Calculated properties

According to HSE06 hybrid DFT, rhombohedral KTmO₂ (No. 166) has a volume of 15.4 Å³/atom. According to r2SCAN meta-GGA, a (101̄0)-oriented surface of hexagonal ScMoN₂ (No. 194) has a work function of 3.66 eV. According to HSE06 hybrid DFT, TiWO4 (P21/m) (remark: without spin-orbit coupling) has a computed band gap of 0.00 eV. According to HSE06+D3, tetragonal CuMgAuGeTe₄ (No. 82) has a volume of 28.2 Å³/atom. At the r2SCAN meta-GGA level, a (101̄1)-oriented surface of rhombohedral Cs₃Hf₃Ge₃SbO₁₆ (No. 160) (remark: may be polar) shows a surface energy of 0.86 J/m2. According to Boltzmann equation in r²SCAN+rVV10, trigonal W₂SiSe₂S₄ (No. 164) (temperature: 300) has a mean lattice thermal conductivity in r2SCAN (with dispersion forces for layers and chains) at 300 K of 44.8 W/(m K), a lattice thermal conductivity in its worst direction at 300 K by the Boltzmann equation in r2SCAN of 0.86 W/(m K), a ratio of the best direction's lattice thermal conductivity to the worst's at 300 K by the Boltzmann equation in r2SCAN of 77.74, a mean width of the phonons, as a share of their frequency, at 300 K by the Boltzmann equation in r2SCAN of 0.40 % and a share of the lattice thermal conductivity that is tunnelling between modes at 300 K by the Boltzmann equation in r2SCAN of 0.00 %. According to r2SCAN meta-GGA, Ti3MoC3 (Cmcm) has a bulk modulus of 246 GPa. At the r²SCAN+rVV10 level, 2H-SnS2 (P-3m1) shows a shear modulus of 23 GPa and a Young's modulus of 56 GPa.